With r2SCAN, we obtain for a (001) slab of Mo₄TaTi (Cmmm) a surface energy of 2.86 J/m2.

Calculations on a (101) slab of TlFeCO₆Te (P1) with r²SCAN+U+rVV10 (remark: perhaps lowered by a distortion) yield a surface energy of 0.46 J/m2.

With r2SCAN, we obtain for the (211) surface of PaV26 (Im-3m) a surface energy of 2.65 J/m2.

Calculations on the (20-1) surface of La5ThNbO12 (P1) with r2SCAN yield a surface energy of 0.79 J/m2.

Calculations on the (01-18) surface of InAlSbAs (R3m) with r²SCAN+rVV10 yield a surface energy of 0.74 J/m2.

With r²SCAN+rVV10, we obtain for a (130) slab of MgCs₂Se₂ (Ibam) a surface energy of 0.28 J/m2.

With r2SCAN, we obtain for a (001) slab of Pt₄Mg₂Si (P4/mmm) (another cut) a surface energy of 1.68 J/m2.

Calculations on the (0001) surface of Hf3CuBe5 (P-62m) with r2SCAN yield a surface energy of 2.36 J/m2.

Calculations on a (011) slab of BeBiLaBaS₅ (P2₁2₁2₁) with r²SCAN+rVV10 yield a surface energy of 0.55 J/m2.

With r2SCAN, we obtain for a (011) slab of Pd₁₄GdNaS₁₆ (C2) a surface energy of 0.83 J/m2.

Calculations on a (111̄) slab of ZrAgCsS₃ (P2₁/m) with r2SCAN yield a surface energy of 0.34 J/m2.

With r2SCAN, we obtain for a (3̄11) slab of Hf₁₅PdO₃₂ (P1) (remark: may be polar) a surface energy of 1.39 J/m2.